First-principles data

Calculations on Al incorporated on the Sc sublattice (Al(Sc)) in YSc2N3 in P-3m1, No. 164 (substituted fraction x = 1/8) with GGA-PBEsol yield a near-Fermi-level density of states (DOS, window half-width ≈ 0.4 eV) of 0.040 states/eV per atom.

With HSE03, we obtain for TiCu2Ga (110) in Fm-3m, No. 225 (6.3 Å thick layer) (remark: doubtful: it includes the strain energy of another functional's geometry) a γ_surf of 1.75 J/m^2.

Calculations on Ca2MgCoS4 in Pmm2, No. 25 with r²SCAN (remark: doubtful) yield a theoretical VBM–CBM gap of 0.00 eV.

Calculations on a neutral vacancy on the Au sublattice (V(Au)) (next to 8 Au, 1 Ba and 5 Pd) in BaPd5Au7 in C2, No. 5 (26 atoms/cell) with r²SCAN yield a near-Fermi-level density of states (DOS, window half-width ≈ 0.4 eV) of 0.480 states/eV per atom.

With EAM (force field), we obtain for the (311) surface of Au3Cu in Pm-3m (4.8 Å film) a γ_surf of 1.44 J/m^2.

Calculations on Mg3La3PdIn2 in P-62m, No. 189 with r2SCAN+SOC yield a near-Fermi-level density of states (DOS, window half-width ≈ 0.2 eV) of 0.834 states/eV per atom.

With r2SCAN-L, we obtain for the (110) surface of TiPdNiSn in F-43m (6.6 Å film) a near-Fermi-level density of states (DOS, window half-width ≈ 0.2 eV) of 0.958 states/eV per atom.

With r²SCAN, we obtain for VHf3NbC5 (010) in Imm2, No. 44 (6.7 Å thick layer) a mean nearest-neighbor separation of 2.191 Å, a height difference between the highest and lowest nuclei in the film of 4.604 Å and a minimum distance between any two atoms of 1.998 Å.